Computed values

At the PBEsol level, cubic francium astatide [Pm-3m] shows a shear modulus (Hill average) of 7.25 GPa, a Young's modulus (Hill average) of 18.10 GPa, an elastic constant C11 of 21.79 GPa, an elastic constant C12 of 7.11 GPa and an elastic constant C44 of 7.18 GPa.
At the PET-OMat-S (machine-learned potential) level, Sc4Ag2InAl [R-3m] shows a shear modulus (Hill average) of 31.65 GPa, a Young's modulus (Hill average) of 83.20 GPa, an elastic constant C11 of 134.8 GPa, an elastic constant C12 of 51.57 GPa, an elastic constant C13 of 38.43 GPa and an elastic constant C33 of 146.0 GPa.
At the MACE-MPA-0 (machine-learned potential) level, In5Ge [Cmmm] shows a shear modulus (Hill average) of 3.28 GPa, a Young's modulus (Hill average) of 9.54 GPa, a Poisson's ratio (Hill average) of 0.455, a longitudinal speed of sound in a polycrystal of 2.405 km/s, a transverse speed of sound in a polycrystal of 0.690 km/s and an elastic Debye temperature of 79.07 K.
According to PET-OMat-S (machine-learned potential), HfPtCuIn [F-43m] has a shear modulus (Hill average) of 35.31 GPa, a Young's modulus (Hill average) of 98.04 GPa, an elastic constant C11 of 161.4 GPa, an elastic constant C12 of 138.8 GPa, an elastic constant C44 of 72.06 GPa and a Poisson's ratio (Hill average) of 0.388.